- BaAg$_{5}$Zn$_{2}$ (space group Immm): PBEsol formation energy from the elements -0.08 eV per atom
- MgCd$_{3}$STe$_{3}$ (11$\bar{2}$0) (space group P3m1), 6.7 Å film: r2SCAN calculated minimum direct energy gap 2.377 eV
- Ga4AsSb3 (space group P-4m2), neutral Sb-on-Ga antisite (next to 2 As and 2 Sb), 32-atom cell: r2SCAN average outward displacement of the defect's nearest neighbors 0.243 Å, greatest distance moved by any host atom 0.283 Å
- Cd$_{2}$SnGeAs$_{4}$ (100) (space group I$\bar{4}$2m), 8.8 Å film: PBEsol EA 4.80 eV
- lead diselenide (space group I4/mcm): optB88-vdW calculated energy gap between occupied and unoccupied states 0.000 eV
- Sn$_{6}$SiO$_{8}$ (space group F$\bar{4}$3m): r2SCAN+D3(BJ) (remark: doubtful: it includes the strain energy of another functional's geometry) formation energy from the elements -1.75 eV per atom
- BaCu2In (space group R-3m), (11-20) surface, 9.0 Å film: LDA (remark: doubtful: it includes the strain energy of another functional's geometry) surface formation energy 0.93 J m⁻²
- LaCuIrGe$_{2}$ (100) (space group I$\bar{4}$m2), 4.2 Å film: rev-vdW-DF2 WF 3.84 eV
- delafossite YCuO2 (space group R-3m), S substituting for O, 1 in 26: PBEsol substitution energy E$_{sub}$ 2.87 eV
- In$_{6}$GaTe$_{4}$Se$_{3}$ (space group Cm), S on the Se site (S$_{\mathrm{Se}}$) (site 3 of 3), 1 in 9: r2SCAN density of states within about 0.4 eV of the Fermi energy 0.388 states/eV per atom
- SrMg$_{8}$Zn$_{4}$ (space group C2/m), neutral Zn on the Mg site (Zn$_{\mathrm{Mg}}$) (12-fold site), 26-atom cell, from the pure elements: r2SCAN E$_{form}$ -0.08 eV
- ZrAg$_{2}$ (100) (space group I4/mmm), 7.0 Å film: r2SCAN ⟨d$_{NN}$⟩ 2.850 Å, height difference between the highest and lowest nuclei in the film 5.218 Å, smallest interatomic separation 2.839 Å